Calculated properties

Q: What does r2SCAN+rVV10 give for monoclinic (P21/c) Hf0.5Zr0.5O2 with Ga on 6.25% of the cation sites, Sc on 6.25% of the cation sites and compensating vacancies on 3.12% of the O sites (stress-free, one quasi-random Hf14Zr14Ga2Sc2O62 cell)?
A: The Ga effective coordination number is 5.2, the average bond distance of Ga to its bonded neighbors is 1.979 angstrom, the Hf effective coordination number is 6.5, the average bond distance of Hf to its bonded neighbors is 2.117 angstrom, the Zr effective coordination number is 6.6 and the average bond distance of Zr to its bonded neighbors is 2.134 angstrom.

Q: What does r2SCAN+rVV10 give for Sc-doped layered hexagonal GaN (16.7% of cation sites, layers held flat) (Ga40Sc8N48 SQS supercell, one configuration, coherent with wurtzite (0001) at +1% biaxial strain)?
A: The Ga effective coordination number is 3.1, the average bond distance of Ga to its bonded neighbors is 1.874 angstrom, the Sc effective coordination number is 4.1, the average bond distance of Sc to its bonded neighbors is 2.055 angstrom, the N effective coordination number is 3.2 and the average bond distance of N to its bonded neighbors is 1.895 angstrom.

Task: estimate the r2SCAN+rVV10 result for calcium and silicon co-doped GaN, hexagonal BN-like polymorph with planarity enforced, 4.17% and 4.17% of cation sites respectively (cell and ions relaxed to zero stress, single Ga44Ca2Si2N48 SQS cell).
Answer: Ga effective coordination number 3.6, average bond distance of Ga to its bonded neighbors 1.948 angstrom, Ca effective coordination number 4.6, average bond distance of Ca to its bonded neighbors 2.234 angstrom, Si effective coordination number 4.4 and average bond distance of Si to its bonded neighbors 1.853 angstrom

Q: What does r2SCAN+rVV10 give for rocksalt-structured Ga0.75Sc0.25N with substitutional Gd at a cation fraction of 16.7% (cell and ions relaxed to zero stress, single Ga28Sc12Gd8N48 SQS cell)?
A: The Ga effective coordination number is 4.4, the average bond distance of Ga to its bonded neighbors is 2.055 angstrom, the Sc effective coordination number is 5.6, the average bond distance of Sc to its bonded neighbors is 2.220 angstrom, the Gd effective coordination number is 5.7 and the average bond distance of Gd to its bonded neighbors is 2.378 angstrom.

Q: What does r2SCAN+rVV10 give for Ga-doped tetragonal (P42/nmc) Hf0.5Zr0.5O2 with Ga on 6.25% of cation sites and compensating vacancies on 1.56% of O sites (epitaxial constraint: polar phase (001), biaxial strain 0%, orientation of lowest energy for this phase, 1 SQS, Hf15Zr15Ga2O63) (remark: the tetragonal cell is distorted, and is tetragonal only on average)?
A: The Ga effective coordination number is 4.1, the average bond distance of Ga to its bonded neighbors is 1.888 angstrom, the Hf effective coordination number is 6.2, the average bond distance of Hf to its bonded neighbors is 2.117 angstrom, the Zr effective coordination number is 6.4 and the average bond distance of Zr to its bonded neighbors is 2.142 angstrom.

Q: What does r2SCAN+rVV10 give for wurtzite GaN with Lu on 33.3% of the cation sites (stress-free, one quasi-random Ga32Lu16N48 cell)?
A: The Ga effective coordination number is 4.0, the average bond distance of Ga to its bonded neighbors is 1.969 angstrom, the Lu effective coordination number is 4.0, the average bond distance of Lu to its bonded neighbors is 2.168 angstrom, the N effective coordination number is 3.7 and the average bond distance of N to its bonded neighbors is 2.012 angstrom.

Task: estimate the r2SCAN+rVV10 result for wurtzite GaN with Sc on 25% of the cation sites ((0001) film at -2% biaxial strain, one quasi-random Ga36Sc12N48 cell).
Answer: Ga effective coordination number 4.0, average bond distance of Ga to its bonded neighbors 1.939 angstrom, Sc effective coordination number 4.0, average bond distance of Sc to its bonded neighbors 2.057 angstrom, N effective coordination number 3.9 and average bond distance of N to its bonded neighbors 1.962 angstrom

Task: estimate the r2SCAN+rVV10 result for rocksalt-structured GaN with substitutional Er at a cation fraction of 4.17% (cell and ions relaxed to zero stress, single Ga46Er2N48 SQS cell).
Answer: Ga effective coordination number 5.9, average bond distance of Ga to its bonded neighbors 2.112 angstrom, Er effective coordination number 6.0, average bond distance of Er to its bonded neighbors 2.266 angstrom, N effective coordination number 5.9 and average bond distance of N to its bonded neighbors 2.116 angstrom

Q: What does r2SCAN+rVV10 give for wurtzite GaN with Mg on 16.7% of the cation sites and Ti on 16.7% of the cation sites (stress-free, one quasi-random Ga32Mg8Ti8N48 cell)?
A: The Ga effective coordination number is 3.9, the average bond distance of Ga to its bonded neighbors is 1.947 angstrom, the Mg effective coordination number is 3.9, the average bond distance of Mg to its bonded neighbors is 2.053 angstrom, the Ti effective coordination number is 3.9 and the average bond distance of Ti to its bonded neighbors is 1.924 angstrom.

Q: What does r2SCAN+rVV10 give for B-doped layered hexagonal GaN (8.33% of cation sites, layers held flat) (Ga44B4N48 SQS supercell, one configuration, coherent with wurtzite (0001) at +3% biaxial strain)?
A: The Ga effective coordination number is 3.5, the average bond distance of Ga to its bonded neighbors is 1.920 angstrom, the B effective coordination number is 3.0, the average bond distance of B to its bonded neighbors is 1.513 angstrom, the N effective coordination number is 2.8 and the average bond distance of N to its bonded neighbors is 1.815 angstrom.

Q: What does r2SCAN+rVV10 give for anatase TiO2 co-doped with 1 Ga and 1 Ta on Ti sites per 8 formula units (most stable configuration found, cell and ions fully relaxed, P-42m symmetry) (remark: not checked against measurements)?
A: The effective coordination number (ECoN) of Ga is 5.9, the maximum displacement of gallium atoms from their ideal sites is 0.00 angstrom, the average length of the bonds to tantalum is 1.971 angstrom, the smallest nearest-neighbor distance around Ta is 1.951 angstrom, the effective coordination number (ECoN) of Ta is 5.9 and the maximum displacement of tantalum atoms from their ideal sites is 0.00 angstrom.

Q: What does r2SCAN+rVV10 give for polar orthorhombic (Pca21) ZrO2 with Ga on 6.25% of the cation sites and F on 3.12% of the anion sites (cell and ions relaxed to zero stress, single Zr30Ga2O62F2 SQS cell)?
A: The Ga effective coordination number is 4.6, the average bond distance of Ga to its bonded neighbors is 1.958 angstrom, the Zr effective coordination number is 6.6, the average bond distance of Zr to its bonded neighbors is 2.140 angstrom, the O effective coordination number is 3.3 and the average bond distance of O to its bonded neighbors is 2.128 angstrom.

Task: estimate the r2SCAN+rVV10 result for Si-doped layered hexagonal GaN with charge-compensating cation vacancies (Si on 12.5%, vacancies on 4.17% of cation sites), layers held flat (cell and ions relaxed to zero stress, single Ga40Si6N48 SQS cell).
Answer: Ga effective coordination number 3.5, average bond distance of Ga to its bonded neighbors 1.927 angstrom, Si effective coordination number 3.8, average bond distance of Si to its bonded neighbors 1.780 angstrom, N effective coordination number 3.4 and average bond distance of N to its bonded neighbors 1.899 angstrom

Task: estimate the r2SCAN+rVV10 result for GaN in the layered hexagonal phase constrained flat, with anion-site O at 6.25% and compensating cation vacancies at 2.08% of cation sites (unstrained Ga47N45O3 supercell).
Answer: Ga effective coordination number 3.6, average bond distance of Ga to its bonded neighbors 1.937 angstrom, N effective coordination number 3.5, average bond distance of N to its bonded neighbors 1.937 angstrom, O effective coordination number 2.8 and average bond distance of O to its bonded neighbors 1.937 angstrom

Q: What does r2SCAN+rVV10 give for cubic rocksalt (B1) GaN with calcium and tantalum substituting 8.33% and 4.17% of the cations, respectively (cell and ions relaxed to zero stress, single Ga42Ca4Ta2N48 SQS cell)?
A: The Ga effective coordination number is 5.7, the average bond distance of Ga to its bonded neighbors is 2.112 angstrom, the Ta effective coordination number is 5.8, the average bond distance of Ta to its bonded neighbors is 2.095 angstrom, the Ca effective coordination number is 6.0 and the average bond distance of Ca to its bonded neighbors is 2.309 angstrom.

Q: What does r2SCAN+rVV10 give for sphalerite-type GaN with Er occupying 8.33% of the cation sublattice (cell and ions relaxed to zero stress, single Ga44Er4N48 SQS cell)?
A: The Ga effective coordination number is 4.0, the average bond distance of Ga to its bonded neighbors is 1.952 angstrom, the Er effective coordination number is 4.0, the average bond distance of Er to its bonded neighbors is 2.179 angstrom, the N effective coordination number is 3.9 and the average bond distance of N to its bonded neighbors is 1.961 angstrom.

Q: What does r2SCAN+rVV10 give for ZrO2:Ga,V (6.25 and 6.25 cat%, respectively) in the monoclinic P21/c phase (cell and ions relaxed to zero stress, single Zr28Ga2V2O64 SQS cell)?
A: The Ga effective coordination number is 4.8, the average bond distance of Ga to its bonded neighbors is 1.944 angstrom, the Zr effective coordination number is 6.5, the average bond distance of Zr to its bonded neighbors is 2.129 angstrom, the V effective coordination number is 4.4 and the average bond distance of V to its bonded neighbors is 1.812 angstrom.

Q: What does r2SCAN+rVV10 give for wurtzite GaN co-doped with Mg (25% of cation sites) and Zr (25% of cation sites) (cell and ions relaxed to zero stress, single Ga24Mg12Zr12N48 SQS cell)?
A: The Ga effective coordination number is 3.9, the average bond distance of Ga to its bonded neighbors is 1.960 angstrom, the Mg effective coordination number is 3.9, the average bond distance of Mg to its bonded neighbors is 2.076 angstrom, the Zr effective coordination number is 3.9 and the average bond distance of Zr to its bonded neighbors is 2.070 angstrom.

Q: What does r2SCAN+rVV10 give for wurtzite Ga0.75Sc0.25N with In on 12.5% of the cation sites (stress-free, one quasi-random Ga30Sc12In6N48 cell)?
A: The Ga effective coordination number is 4.0, the average bond distance of Ga to its bonded neighbors is 1.960 angstrom, the In effective coordination number is 4.0, the average bond distance of In to its bonded neighbors is 2.130 angstrom, the Sc effective coordination number is 4.0 and the average bond distance of Sc to its bonded neighbors is 2.083 angstrom.

Q: What does r2SCAN+rVV10 give for wurtzite GaN co-doped with Zn (6.25% of cation sites) and W (2.08% of cation sites) (cell and ions relaxed to zero stress, single Ga44Zn3WN48 SQS cell)?
A: The Ga effective coordination number is 4.0, the average bond distance of Ga to its bonded neighbors is 1.943 angstrom, the Zn effective coordination number is 3.9, the average bond distance of Zn to its bonded neighbors is 2.013 angstrom, the W effective coordination number is 4.0 and the average bond distance of W to its bonded neighbors is 1.875 angstrom.

Task: estimate the r2SCAN+rVV10 result for zinc blende GaN with Yb on 25% of the cation sites (stress-free, one quasi-random Ga36Yb12N48 cell).
Answer: Ga effective coordination number 4.0, average bond distance of Ga to its bonded neighbors 1.965 angstrom, Yb effective coordination number 4.0, average bond distance of Yb to its bonded neighbors 2.173 angstrom, N effective coordination number 3.8 and average bond distance of N to its bonded neighbors 1.996 angstrom

Q: What does r2SCAN+rVV10 give for Ga-Nb co-doped Pbcn HfO2 (12.5 cat.% Ga, 12.5 cat.% Nb) (cell and ions relaxed to zero stress, single Hf24Ga4Nb4O64 SQS cell)?
A: The Ga effective coordination number is 5.5, the average bond distance of Ga to its bonded neighbors is 1.999 angstrom, the Hf effective coordination number is 5.8, the average bond distance of Hf to its bonded neighbors is 2.074 angstrom, the Nb effective coordination number is 5.5 and the average bond distance of Nb to its bonded neighbors is 1.977 angstrom.

Q: What does r2SCAN+rVV10 give for zinc blende GaN with Be on 4.17% of the cation sites and O on 4.17% of the anion sites (stress-free, one quasi-random Ga46Be2N46O2 cell)?
A: The Ga effective coordination number is 4.0, the average bond distance of Ga to its bonded neighbors is 1.940 angstrom, the Be effective coordination number is 3.2, the average bond distance of Be to its bonded neighbors is 1.751 angstrom, the N effective coordination number is 4.0 and the average bond distance of N to its bonded neighbors is 1.930 angstrom.

Task: estimate the r2SCAN+rVV10 result for zinc and zirconium co-doped zinc blende GaN, 4.17 at.% Zn and 4.17 at.% Zr on the cation sublattice (cell and ions relaxed to zero stress, single Ga44Zn2Zr2N48 SQS cell).
Answer: Ga effective coordination number 4.0, average bond distance of Ga to its bonded neighbors 1.947 angstrom, Zr effective coordination number 4.0, average bond distance of Zr to its bonded neighbors 2.054 angstrom, Zn effective coordination number 4.0 and average bond distance of Zn to its bonded neighbors 2.018 angstrom

Q: What does r2SCAN+rVV10 give for Ga/Sc co-doped ZrO2 (3.12/3.12 cat.%, antipolar o-phase, Pbca) with 1.56% of its O sites vacant for charge balance (cell and ions relaxed to zero stress, single Zr30GaScO63 SQS cell)?
A: The Ga effective coordination number is 5.0, the average bond distance of Ga to its bonded neighbors is 1.970 angstrom, the Zr effective coordination number is 6.7, the average bond distance of Zr to its bonded neighbors is 2.145 angstrom, the Sc effective coordination number is 6.8 and the average bond distance of Sc to its bonded neighbors is 2.178 angstrom.

Task: estimate the r2SCAN+rVV10 result for Ca-doped wurtzite GaN with 12.5% cation substitution and compensating N vacancies on 4.17% of N sites (cell and ions relaxed to zero stress, single Ga42Ca6N46 SQS cell).
Answer: Ga effective coordination number 3.9, average bond distance of Ga to its bonded neighbors 1.949 angstrom, Ca effective coordination number 3.3, average bond distance of Ca to its bonded neighbors 2.270 angstrom, N effective coordination number 3.8 and average bond distance of N to its bonded neighbors 1.960 angstrom

Task: estimate the r2SCAN+rVV10 result for Lu-doped layered hexagonal GaN (8.33% of cation sites, layers held flat) (cell and ions relaxed to zero stress, single Ga44Lu4N48 SQS cell).
Answer: Ga effective coordination number 3.6, average bond distance of Ga to its bonded neighbors 1.953 angstrom, Lu effective coordination number 4.6, average bond distance of Lu to its bonded neighbors 2.182 angstrom, N effective coordination number 3.6 and average bond distance of N to its bonded neighbors 1.964 angstrom

Task: estimate the r2SCAN+rVV10 result for Dy-doped layered hexagonal GaN (25% of cation sites, layers held flat) (cell and ions relaxed to zero stress, single Ga36Dy12N48 SQS cell).
Answer: Ga effective coordination number 3.6, average bond distance of Ga to its bonded neighbors 1.972 angstrom, Dy effective coordination number 4.6, average bond distance of Dy to its bonded neighbors 2.258 angstrom, N effective coordination number 3.5 and average bond distance of N to its bonded neighbors 2.016 angstrom

Q: What does r2SCAN+rVV10 give for Sc-doped layered hexagonal GaN (33.3% of cation sites, layers held flat) (Ga32Sc16N48 SQS supercell, one configuration, coherent with wurtzite (0001) at -1% biaxial strain)?
A: The Ga effective coordination number is 3.1, the average bond distance of Ga to its bonded neighbors is 1.848 angstrom, the Sc effective coordination number is 3.9, the average bond distance of Sc to its bonded neighbors is 2.027 angstrom, the N effective coordination number is 3.1 and the average bond distance of N to its bonded neighbors is 1.892 angstrom.

Task: estimate the r2SCAN+rVV10 result for wurtzite-structure GaN with 16.7% of its cation sites occupied by La ((0001) film, -3% biaxial strain, one Ga40La8N48 SQS).
Answer: Ga effective coordination number 4.0, average bond distance of Ga to its bonded neighbors 1.941 angstrom, La effective coordination number 4.0, average bond distance of La to its bonded neighbors 2.321 angstrom, N effective coordination number 3.5 and average bond distance of N to its bonded neighbors 1.954 angstrom

Task: estimate the r2SCAN+rVV10 result for anatase TiO2 with 2 Ga for Ti and 2 Ta for Ti in 8 formula units (lowest arrangement found, stress-free, space group C2/m) (remark: not checked against measurements).
Answer: effective coordination number (ECoN) of Ga 5.9, maximum displacement of gallium atoms from their ideal sites 0.03 angstrom, average length of the bonds to tantalum 1.971 angstrom, smallest nearest-neighbor distance around Ta 1.917 angstrom, effective coordination number (ECoN) of Ta 5.9 and maximum displacement of tantalum atoms from their ideal sites 0.06 angstrom

Task: estimate the r2SCAN+rVV10 result for magnesium and titanium co-doped GaN, hexagonal BN-like polymorph with planarity enforced, 4.17% and 4.17% of cation sites respectively (cell and ions relaxed to zero stress, single Ga44Mg2Ti2N48 SQS cell).
Answer: Ga effective coordination number 3.6, average bond distance of Ga to its bonded neighbors 1.945 angstrom, Mg effective coordination number 4.1, average bond distance of Mg to its bonded neighbors 2.066 angstrom, Ti effective coordination number 4.1 and average bond distance of Ti to its bonded neighbors 1.963 angstrom